* amorphous SiO₂ surface with an OH density of 4.1 nm⁻², reaction O-H* + Hf(OtBu)4 → O-Hf(OtBu)3* + tBuOH (Hf(OtBu)4 = tetrakis(tert-butoxo)hafnium) at a full inhibitor layer of bis(dimethylamino)dimethylsilane (bound by SiMe2(NMe2)2 + H* → SiC4H12N* + C2H7N; 2.1 per nm²), 1.45 nm² cell: r²SCAN+rVV10 (remark: one patch of a glass that a learned potential made; the slab has a lower form) transition-state H-O distance of the reacting pairs, shorter of the two 1.20 Å, reacting H-O distance at the transition state (longer of two) 1.24 Å, transition-state Hf-O distance of the reacting pairs, shorter of the two 2.15 Å, reacting Hf-O distance at the transition state (longer of two) 2.42 Å
* amorphous Si₃N₄ surface with 4.3 NH₂ nm⁻² and 4.3 NH nm⁻², reaction N-H* + Hf(MeCp)2Me(OMe) → N-Hf(MeCp)2Me* + MeOH (Hf(MeCp)2Me(OMe) = methoxo(methyl)bis(methylcyclopentadienyl)hafnium) at a full inhibitor layer of acetic acid (bound by AcOH + NH2* → C2H3O2* + NH3; 4.3 per nm²), 1.16 nm² cell: r²SCAN+rVV10 (remark: a spectator ligand has slipped on or left its metal; one patch of a glass that a learned potential made; the slab has a lower form) H–O distance between the reacting atoms in the transition state 1.12 Å, Hf–N distance between the reacting atoms in the transition state 2.55 Å, N–H distance between the reacting atoms in the transition state 1.47 Å, Hf–O distance between the reacting atoms in the transition state 2.10 Å